Crystal  System  Theory  Remark  Result
thermal ALD of TiSi on Si-terminated TiSi(210) (axes b < c < a) from TiI4, then SiHCl3, then H2  doses: 10 Pa for 2 s then 100 Pa for 10 s then 100 Pa for 10 s, with 5 s purges  a mean-field microkinetic model on RPBE//rev-vdW-DF2 (worse than guessing on published processes)  this model missed its lab check; some by-products' volatility is assumed; no growth of TiSi; that may be false, as this functional puts deposition too far uphill  net number of Si atoms deposited per unit area per cycle at 100 °C 0.00 atoms/nm²; net number of Ti atoms deposited per unit area per cycle at 100 °C 0.00 atoms/nm²; net number of Si atoms deposited per unit area per cycle at 200 °C 0.00 atoms/nm²; net number of Ti atoms deposited per unit area per cycle at 200 °C 0.00 atoms/nm²; net number of Si atoms deposited per unit area per cycle at 300 °C -0.13 atoms/nm²; net number of Ti atoms deposited per unit area per cycle at 300 °C -0.13 atoms/nm²
thermal ALD of TiSi2 on Si-terminated C49-TiSi2(021) (axes a < c < b) from Ti(CH3)2Cp2, then SiH3N(CH3)2  doses: 10 Pa for 2 s then 100 Pa for 10 s, with 5 s purges  a mean-field microkinetic model on RPBE//rev-vdW-DF2 (worse than guessing on published processes)  this model missed its lab check; the model has no sink for the precursor's carbon, so any that stays limits growth; no growth of TiSi2; that may be false, as this functional puts deposition too far uphill  net number of Si atoms deposited per unit area per cycle at 100 °C 0.00 atoms/nm²; net number of Ti atoms deposited per unit area per cycle at 100 °C 0.00 atoms/nm²; net number of Si atoms deposited per unit area per cycle at 200 °C 0.00 atoms/nm²; net number of Ti atoms deposited per unit area per cycle at 200 °C 0.00 atoms/nm²; net number of Si atoms deposited per unit area per cycle at 300 °C 0.013 atoms/nm²; net number of Ti atoms deposited per unit area per cycle at 300 °C 0.00 atoms/nm²
plasma-free ALD of ZrSi2 on the Si-terminated (021) face of ZrSi2 (axes ordered c < a < b) with alternating ZrCl4 and SiH4 pulses, ZrCl4 first  doses: 10 Pa for 2 s then 100 Pa for 10 s, with 5 s purges  a mean-field microkinetic model on rev-vdW-DF2 (worse than guessing on published processes)  this model missed its lab check; some by-products' volatility is assumed; whether it grows is reversed if a metal atom can join or leave the film with one halogen; no growth of ZrSi2; that may be false, as this functional puts deposition too far uphill  net number of Si atoms deposited per unit area per cycle at 100 °C 0.00 atoms/nm²; net number of Zr atoms deposited per unit area per cycle at 100 °C 0.00 atoms/nm²; net number of Si atoms deposited per unit area per cycle at 200 °C 0.00 atoms/nm²; net number of Zr atoms deposited per unit area per cycle at 200 °C 0.00 atoms/nm²; net number of Si atoms deposited per unit area per cycle at 300 °C 0.045 atoms/nm²; net number of Zr atoms deposited per unit area per cycle at 300 °C 0.023 atoms/nm²
sequential thermal exposure of Si/Ti-terminated Ti5Si3(0001) to Ti(CH3CH(CH3)O)4 and then SiH3N(CH3)2 for Ti5Si3 ALD  doses: 10 Pa for 2 s then 100 Pa for 10 s, with 5 s purges  a mean-field microkinetic model on RPBE//rev-vdW-DF2 (worse than guessing on published processes)  this model missed its lab check; the model has no sink for the precursor's carbon, so any that stays limits growth; no growth of Ti5Si3; that may be false, as this functional puts deposition too far uphill; not yet steady  net number of Si atoms deposited per unit area per cycle at 200 °C 0.056 atoms/nm²; net number of Ti atoms deposited per unit area per cycle at 200 °C 0.00 atoms/nm²